HSE06+D3(BJ) gives black phosphorus (P) (under +1.5% shear between [100] and [001]) a calculated band gap E_g of 0.00 eV. Experiment gives unstrained P (black phosphorus, Cmce) a band gap of 0.3 eV (direct).
DFT (LDA) gives InCu [P63/mmc] (under 10 GPa pressure) a lowest Γ-point phonon frequency excluding acoustic modes (imaginary reported as negative) of 131.4 1/cm.
DFT-HSE06 predicts that WTe3Se8 [R-3m] (under 4 GPa pressure) has a calculated band gap E_g of 0.00 eV.
DFT-r2SCAN gives Ta4WC2N3 [P3m1] a unit-cell edge length a of 2.953 Å, a c lattice constant of 14.37 Å, a calculated density of 14.91 g cm⁻³ and an average nearest-neighbour interatomic distance of 2.205 Å.
DFT-r2SCAN predicts that Rb3Cl2Br [P-3m1] has a conduction-band effective mass of 0.42 m0.
PET-OMat-S (machine-learned potential) gives SnGeSeTe [R3m] (remark: without LO-TO splitting) a highest Γ-point phonon frequency of 162 1/cm.
DFT-PBEsol gives Ba8Si3GeO16 [Pm] a highest Γ-point phonon frequency of the simulation cell of 902.6 1/cm and a Ba2SiO4–Ba2GeO4 mixing energy (Pnma endmembers as reference) of 1.975 meV per atom.
DFT-PBEsol gives Cu2NiI4 [I-42m] a cell volume per atom of 28.1 Å^3/atom.